Simulation summary

compound & symmetry & case & theory & remark & result \\
\hline
CdSnF6 & R-3 & O on F's site & r2SCAN with HSE06 band edges & - & unpaired-electron count n_unp at a net charge of +1 2; unpaired-electron count n_unp at a net charge of 0 1; unpaired-electron count n_unp at a net charge of -1 0.00 \\
monoclinic La2ZnPdO6 (lanthanum zinc palladium oxide) & P2_1/c & substitutional N on the O site, site 4e at 0.26 0.71 0.04 & r2SCAN with HSE06 band edges & - & unpaired-electron count n_unp at a net charge of +1 2; unpaired-electron count n_unp at a net charge of 0 1; unpaired-electron count n_unp at a net charge of -1 0.00 \\
trigonal MgHgSe2 (magnesium mercury selenide) & P3m1 & missing Mg atom & r2SCAN+rVV10 with HSE06 band edges & - & unpaired-electron count n_unp at a net charge of +2 0.00; unpaired-electron count n_unp at a net charge of -1 1; unpaired-electron count n_unp at a net charge of -2 0.00 \\
monoclinic Hf2TiS6 (hafnium titanium sulfide) & C2/m & substitutional vanadium on the Hf site & r2SCAN+rVV10 with HSE06 band edges & - & unpaired-electron count n_unp at a net charge of +1 0.00; unpaired-electron count n_unp at a net charge of 0 1; unpaired-electron count n_unp at a net charge of -1 2 \\
distorted antiperovskite Ca3AsN & - & substitutional O on the As site & r2SCAN with HSE06 band edges & - & unpaired-electron count n_unp at a net charge of +1 0.00; unpaired-electron count n_unp at a net charge of 0 1; unpaired-electron count n_unp at a net charge of -1 0.00 \\
tetragonal AgBiF4 (silver bismuth fluoride) & P4/mmm & substitutional O on the F site & r2SCAN with HSE06 band edges & further charges may be stable & unpaired-electron count n_unp at a net charge of 0 1; unpaired-electron count n_unp at a net charge of -1 0.00 \\
tetragonal GaAgSiSe4 & I-4 & Ga-on-Ag antisite defect & r2SCAN+rVV10 with HSE06 band edges & further charges may be stable & unpaired-electron count n_unp at a net charge of +2 0.00; unpaired-electron count n_unp at a net charge of +1 1; unpaired-electron count n_unp at a net charge of 0 0.00 \\
Ca2Ti3O8 & C2/m & interstitial Ti & r2SCAN with HSE06 band edges & further charges may be stable & unpaired-electron count n_unp at a net charge of +4 0.00; unpaired-electron count n_unp at a net charge of +3 1 \\
monoclinic Sr6Pd5O15 (strontium palladium oxide) & C2 & substitutional N on the O site, site 2b at 0 0.32 0.5 & r2SCAN with HSE06 band edges & - & unpaired-electron count n_unp at a net charge of +1 0.00; unpaired-electron count n_unp at a net charge of 0 1; unpaired-electron count n_unp at a net charge of -1 0.00 \\
triclinic HfNa2Si2O7 & P-1 & Hf-on-Na antisite defect, site 2i at 0.26 0.15 0.51 & r2SCAN with HSE06 band edges & further charges may be stable & unpaired-electron count n_unp at a net charge of +3 0.00; unpaired-electron count n_unp at a net charge of +2 1; unpaired-electron count n_unp at a net charge of +1 0.00; unpaired-electron count n_unp at a net charge of 0 1; unpaired-electron count n_unp at a net charge of -2 1 \\
rhombohedral Ba2SrUO6 (barium strontium uranium oxide) & R-3 & missing Ba atom & r2SCAN with HSE06 band edges & The perfect crystal gains by a distortion that a defect or a carrier set off in another calculation, so it is probably unstable at 0 K, and these numbers are for the undistorted form & unpaired-electron count n_unp at a net charge of 0 0.00; unpaired-electron count n_unp at a net charge of -1 1; unpaired-electron count n_unp at a net charge of -2 0.00 \\
orthorhombic Ca2HfO4 (calcium hafnium oxide) & Pbam & substitutional N on the O site, site 4g at 0.23 0.04 0 & r2SCAN with HSE06 band edges & - & unpaired-electron count n_unp at a net charge of +3 0.00; unpaired-electron count n_unp at a net charge of +2 1; unpaired-electron count n_unp at a net charge of +1 2; unpaired-electron count n_unp at a net charge of 0 1; unpaired-electron count n_unp at a net charge of -1 0.00 \\
orthorhombic SnZn2SiN4 & Pmn2_1 & missing Sn atom & r2SCAN with HSE06 band edges & - & unpaired-electron count n_unp at a net charge of +3 1; unpaired-electron count n_unp at a net charge of +2 0.00; unpaired-electron count n_unp at a net charge of 0 0.00; unpaired-electron count n_unp at a net charge of -1 3; unpaired-electron count n_unp at a net charge of -2 2; unpaired-electron count n_unp at a net charge of -3 1 \\
orthorhombic SrVO5SeF & Pbca & missing Sr atom & r2SCAN with HSE06 band edges & - & unpaired-electron count n_unp at a net charge of +4 0.00; unpaired-electron count n_unp at a net charge of +1 1; unpaired-electron count n_unp at a net charge of 0 0.00; unpaired-electron count n_unp at a net charge of -1 1; unpaired-electron count n_unp at a net charge of -2 0.00 \\
gamma-B & - & native B interstitial & r2SCAN with HSE06 band edges & further charges may be stable & unpaired-electron count n_unp at a net charge of +3 0.00; unpaired-electron count n_unp at a net charge of +2 1; unpaired-electron count n_unp at a net charge of +1 0.00 \\
BaSi7P10 & P1 & P vacancy, site 1a at 0.54 0.17 0.91 & r2SCAN with HSE06 band edges & - & unpaired-electron count n_unp at a net charge of +1 0.00; unpaired-electron count n_unp at a net charge of 0 1; unpaired-electron count n_unp at a net charge of -1 0.00 \\